First-principles data

Al6PAs3Sb2 [Pm], Sn_Al defect (site 2 of 6), 16.7% Sn by GGA-PBEsol -> calculated E_LUMO − E_HOMO 0.000 eV
Ba2ScBiO6 [R-3] by HLE17 -> calculated E_LUMO − E_HOMO 1.874 eV
BaZnPb [P63/mmc], Cu_Zn defect, 1 in 8 by vdW-DF3-opt1 -> calculated E_LUMO − E_HOMO 0.000 eV
roquesite (copper indium disulfide), Te_In defect, 1 in 8 by r²SCAN -> calculated E_LUMO − E_HOMO 0.000 eV
Hf2SnS3Se3 [P3m1], Pb_Sn defect, 1 in 4 by rMS-RPBEl -> calculated E_LUMO − E_HOMO 0.000 eV
Co3Si7 [Im-3m], Ga substituting for Si (4-fold site), 1 in 28 by vdW-DF-cx -> calculated E_LUMO − E_HOMO 0.000 eV
Hf2Zr2VS10 [P3m1], Cl_S defect (site 2 of 10), 1 in 30 by HSE06+D3(BJ) (remark: doubtful: the moment doesn't fit the electron count, so bands are partly filled on this k-mesh) -> calculated E_LUMO − E_HOMO 0.000 eV, total magnetization of the cell 2.5 μB, maximum local spin moment 1.482 μB
M-type lutetium orthotantalate, Mn_Lu defect, 1 in 4 by r²SCAN -> calculated E_LUMO − E_HOMO 1.219 eV
lanthanum orthoniobate [P2/c], V_La (q = 0) defect, 24-atom cell by HSE -> calculated E_LUMO − E_HOMO 2.069 eV, total magnetization of the cell 3 μB, maximum local spin moment 0.529 μB
ilmenite nickel titanium oxide [R-3], Ru_Ni defect, 1 in 8 by HSE (remark: not the ground state) -> calculated E_LUMO − E_HOMO 2.304 eV, total magnetization of the cell 14 μB, maximum local spin moment 1.740 μB
In4Al4PAs7 [R3m], neutral In vacancy (site 4 of 4), 48-atom cell by GGA-PBEsol -> calculated E_LUMO − E_HOMO 0.000 eV
Hg2Zn2S3Te [Pm], Sb_Te defect (next to 3 Hg and 1 Zn), 1 in 4 by r²SCAN -> calculated E_LUMO − E_HOMO 0.000 eV
Cu2In2S3Te [C2], Zn_Cu defect, 1 in 8 by GGA-PBEsol -> calculated E_LUMO − E_HOMO 0.000 eV
LaCu4Ga [F-43m] by GGA-PBEsol -> calculated E_LUMO − E_HOMO 0.000 eV
HfZrS2Se2 [P3m1], Br substituting for S (site 3 of 4), 1 in 12 by PBEsol0 -> calculated E_LUMO − E_HOMO 0.000 eV
MnPt3O6 [Cmmm], neutral Pt vacancy (6-fold site), 30-atom cell by r2SCAN+rVV10 (remark: not the ground state) -> calculated E_LUMO − E_HOMO 0.000 eV
ordered Mg0.25Zn0.75S [P-43m], Bi_S defect, 1 in 16 by PBE0-1/3 -> calculated E_LUMO − E_HOMO 2.340 eV, total magnetization of the cell 1 μB, maximum local spin moment 0.366 μB
YSc4AlN6 [Pm], V_N (q = 0) defect (next to 6 Sc), 24-atom cell by r²SCAN -> calculated E_LUMO − E_HOMO 0.000 eV, calculated largest spacing between adjacent energy levels near the Fermi level 0.208 eV
zincblende zinc telluride, substitutional vanadium impurity at the Zn site, 1 in 16 by HSE -> calculated E_LUMO − E_HOMO 1.221 eV, total magnetization of the cell 3 μB, maximum local spin moment 2.618 μB
Ta3Al2C [P4132], Si substituting for C, 1 in 4 by HSE -> calculated E_LUMO − E_HOMO 0.000 eV
ordered Sn0.125Si0.875 [Pmm2] by r²SCAN -> calculated E_LUMO − E_HOMO 0.107 eV
InGa5N3As3 [P3m1], C_N defect (site 1 of 3), 1 in 12 by MS1 -> calculated E_LUMO − E_HOMO 0.000 eV
M′-samarium orthotantalate by PBE0-1/3 -> calculated E_LUMO − E_HOMO 6.704 eV, maximum local spin moment 4.897 μB
CaY2O4 [Cmcm], Sr_Y defect, 1 in 8 by DSH -> calculated E_LUMO − E_HOMO 3.112 eV, total magnetization of the cell 1 μB, maximum local spin moment 0.776 μB